Simulation summary

Calculations on CaMgB<sub>14</sub> [Imma] (T/K = 300) with DFT-r2SCAN yield a frequency below which heat is carried (50%) of 130 cm-1 and a frequency below which heat is carried (90%) of 361 cm-1.